Calculated properties

crystal	case	method	remark	result
PtSi(010) (MnP-type) / TaN(111) (rock-salt, 7 atomic layers, Ta-terminated) / PtSi(010) (MnP-type) stack	stacking sequence from the bottom, 1:4:1 surface-cell match, coherency strain at most 2.9%, relative azimuthal rotation of close-packed rows between neighbours 15° then 15°	r²SCAN	this method missed its lab check; an idealized interface; a layer is distorted or partly rebuilt	work of adhesion (between the TaN and the upper PtSi) 4.10 J/m²
fcc Ir(111)/Ta-terminated rocksalt TaN(111)/fcc Ir(111) heterostructure with a TaN thickness of 11 atomic planes	written from the bottom layer up, lattice-matched with 4:3:4 surface cells, strains up to 0.7%, close-packed rows misoriented by 30° at the lower interface and 30° at the upper, upper lead a twin of the lower	r²SCAN	this method missed its lab check; an idealized interface	work of adhesion (between the TaN and the upper Ir) 6.16 J/m²
bcc Mo(110) / Pnma Rh2Si(010) junction	stacking from bottom to top, 6:1 coincidence cell, strain ≤ 2.4%, close-packed rows rotated by 5° from one crystal to the next	PBEsol	the same calculation in r2SCAN missed its lab check; an idealized interface	work of adhesion (between the lower Mo and the upper Rh2Si) 5.01 J/m²
coincidence interface of Al(111) with N-terminated TiN(111)	13:12 coincidence cell, rotation angle 16.1°, TiN strained by -1.7% and -1.7%	RPBE	the same calculation in r2SCAN missed its lab check; an idealized interface; the clean interface may be only metastable	work of adhesion 3.03 J/m²; work of separation (each face keeping its interfacial atoms) 3.33 J/m²
bcc Mo(001) / bcc W(001) junction	ordered bottom → top, strained ≤0.3%, close-packed directions in parallel	PBEsol	the same calculation in r2SCAN missed its lab check; an idealized interface	work of adhesion (between the lower Mo and the upper W) 7.78 J/m²
the fcc Cu(111) / 7 atomic planes of Ta-terminated WC-type TaN(0001) / fcc Cu(111) junction	listed from the bottom up, matched at 4:3:4 surface cells, strained by up to 0.4%, each crystal's close-packed rows turned from the last one's by 30° then 30°, the two leads twinned	RPBE	the same calculation in r2SCAN missed its lab check; an idealized interface	work of adhesion (between the TaN and the upper Cu) 3.15 J/m²
Si-terminated fluorite CoSi2(111) / 4 atomic planes of bcc Ta(110) / Si-terminated fluorite CoSi2(111) junction	stack listed bottom to top, 5:8:5 surface unit cells, maximum strain 1%, twist between close-packed rows of successive crystals 25° then 25°, leads aligned	r²SCAN	this method missed its lab check; an idealized interface	work of adhesion (between the Ta and the upper CoSi2) 3.84 J/m²
bcc W(110) / 3 atomic planes of Ta-terminated rock-salt TaN(111) / fcc Cu(111) junction	stacking sequence from the bottom, 10:9:12 surface-cell match, coherency strain at most 4.1%, relative azimuthal rotation of close-packed rows between neighbours 0° then 29°	PBEsol	the same calculation in r2SCAN missed its lab check; an idealized interface	work of adhesion (between the lower W and the TaN) 6.59 J/m²; work of adhesion (between the TaN and the upper Cu) 4.15 J/m²
junction of two (111)-oriented face-centered cubic copper crystals separated by 2 atomic planes of (110)-oriented body-centered cubic tantalum	written from the bottom layer up, lattice-matched with 14:10:14 surface cells, strains up to 2.1%, close-packed rows misoriented by 9° at the lower interface and 9° at the upper, upper lead a twin of the lower	RPBE	the same calculation in r2SCAN missed its lab check; an idealized interface	work of adhesion (between the Ta and the upper Cu) 2.79 J/m²
bcc W(110) / Ir2Si-terminated MnP-type IrSi(101) junction	stacking listed from the bottom, 15:4 coincidence supercell, up to 2.4% strain, close-packed rows aligned	RPBE	the same calculation in r2SCAN missed its lab check; an idealized interface; a lower structure may exist	work of adhesion (between the lower W and the upper IrSi) 3.61 J/m²
the coincidence interface of Si-terminated CoSi2(111) with β-Si3N4(0001)	matched at 4:1 surface cells, rotated by 0°, Si3N4 strained by -1.2% and -1.2%	r²SCAN	this method missed its lab check; an idealized interface	work of adhesion 3.08 J/m²
Ta-terminated rock-salt TaN(111) / C11b MoSi2(110) junction	stacking from bottom to top, 7:3 coincidence cell, strain ≤ 2.6%, close-packed rows rotated by 19° from one crystal to the next	RPBE	the same calculation in r2SCAN missed its lab check; an idealized interface	work of adhesion (between the lower TaN and the upper MoSi2) 4.17 J/m²
the bcc Mo(110) / CsCl-type RuAl(110) junction	listed from the bottom up, matched at 4:2 surface cells, strained by up to 2.8%, close-packed rows parallel	r²SCAN	this method missed its lab check; an idealized interface; it has moments that may be an artifact	work of adhesion (between the lower Mo and the upper RuAl) 5.54 J/m²
Cu/ZrN/Cu sandwich with fcc (111) metal and a 4-plane B1 ZrN(001) interlayer	stack order bottom-up, domain matching of 15:8:15 surface cells, strains within 1.7%, close-packed directions coincident, electrodes aligned	PBEsol	the same calculation in r2SCAN missed its lab check; an idealized interface	work of adhesion (between the ZrN and the upper Cu) 1.65 J/m²
hcp Ru(0001) / Si-terminated fluorite NiSi2(111) junction	stacking from bottom to top, 13:7 coincidence cell, strain ≤ 1.7%, close-packed rows rotated by 5° from one crystal to the next	r²SCAN	this method missed its lab check; an idealized interface	work of adhesion (between the lower Ru and the upper NiSi2) 3.60 J/m²
the C11b MoSi2(110) / one sheet of graphene / C11b MoSi2(110) junction	listed from the bottom up, matched at 4:13:4 surface cells, strained by up to 1.1%, each crystal's close-packed rows turned from the last one's by 16° then 16°, taking the sheet's zigzag rows	vdW-DF-cx	the same calculation in r2SCAN missed its lab check; an idealized interface	work of adhesion (between the graphene and the upper MoSi2) 0.55 J/m²
the fcc Cu(111) / CsCl-type OsSi(110) junction	listed from the bottom up, matched at 18:8 surface cells, strained by up to 1.5%, close-packed rows parallel	RPBE	the same calculation in r2SCAN missed its lab check; an idealized interface	work of adhesion (between the lower Cu and the upper OsSi) 2.06 J/m²
coincidence interface of Cu(111) with N-terminated TiN(111)	4:3 coincidence cell, rotation angle 30°, TiN strained by -2.4% and -2.4%	r²SCAN	this method missed its lab check; an idealized interface	work of adhesion 2.07 J/m²
C11b MoSi2(110) / 4 atomic planes of rock-salt TiN(001) / C11b MoSi2(110) junction	stacking sequence from the bottom, 6:12:6 surface-cell match, coherency strain at most 2.5%, relative azimuthal rotation of close-packed rows between neighbours 3° then 3°	r²SCAN	this method missed its lab check; an idealized interface	work of adhesion (between the TiN and the upper MoSi2) 1.27 J/m²
the coincidence interface of Si-terminated NiSi2(111) with Ta-terminated WC-type TaN(0001)	matched at 7:12 surface cells, rotated by 10.9°, TaN strained by -1% and -1%	RPBE	the same calculation in r2SCAN missed its lab check; an idealized interface	work of adhesion 3.01 J/m²; work of separation (each face keeping its interfacial atoms) 3.01 J/m²
Si-terminated fluorite NiSi2(111) / one sheet of graphene / Si-terminated fluorite NiSi2(111) junction	listed from the bottom up, matched at 3:7:3 surface cells, strained by up to 0.7%, each crystal's close-packed rows turned from the last one's by 11° then 11°, the two leads aligned, taking the sheet's zigzag rows	rev-vdW-DF2	the same calculation in r2SCAN missed its lab check; an idealized interface	work of adhesion (between the graphene and the upper NiSi2) 0.34 J/m²
C11b MoSi2(110) / 4 atomic planes of hcp Ru(0001) / C11b MoSi2(110) junction	from bottom to top, 1:3:1 cell coincidence, strain no more than 2.4%, close-packed rows aligned	r²SCAN	this method missed its lab check; an idealized interface	work of adhesion (between the Ru and the upper MoSi2) 4.55 J/m²
fcc Cu(111) / one sheet of graphene / fcc Cu(111) junction	listed from the bottom up, strained by up to 1.3%, close-packed rows parallel, the two leads aligned, taking the sheet's zigzag rows	vdW-DF-cx	the same calculation in r2SCAN missed its lab check; an idealized interface	work of adhesion (between the graphene and the upper Cu) 0.48 J/m²
TaC(001)/Ir(111) (rock-salt/fcc) heterostructure	stacking from bottom to top, 10:15 coincidence cell, strain ≤ 1.9%, close-packed rows rotated by 4° from one crystal to the next	RPBE	the same calculation in r2SCAN missed its lab check; an idealized interface	work of adhesion (between the lower TaC and the upper Ir) 2.29 J/m²